Substitutional Ir on the Rh site in cubic K2NaRhF6 in No. 225 (1 in 4) was studied in RS-DDH, where its calculated widest gap near the Fermi level equals 6.420 eV and its calculated gap between filled and empty levels equals 6.420 eV.

Substitutional Ag on the Cu site in orthorhombic CaCuPtO4 in No. 74 (1 in 4) was studied in PBEsol0 (remark: doubtful: the moment doesn't fit the electron count, so bands are partly filled on this k-mesh), where its calculated widest gap near the Fermi level equals 1.766 eV, its calculated gap between filled and empty levels equals 0.000 eV, its net spin moment of the cell equals 3 μB and its largest spin moment on one atom equals 0.711 μB.

Measurements on undoped Si3N4 (amorphous) find a band gap of 5.0 eV (approximate value). Within r2SCAN meta-GGA, substitutional Nb on the Si site in beta-Si3N4 (1 in 18) is found to have a calculated widest gap near the Fermi level of 2.116 eV and a calculated gap between filled and empty levels of 0.876 eV.

Within HISS, substitutional Lu on the Nb site in trigonal Ba3SrNb2O9 in No. 164 (1 in 4) (remark: doubtful) is found to have a calculated widest gap near the Fermi level of 1.839 eV.